BLYP predicts that titanium mononitride has an enthalpy of formation of -1.68 eV atom⁻¹. In the lab, it shows a formation enthalpy of -80 kcal/mol, or -1.73 eV/atom (298 K).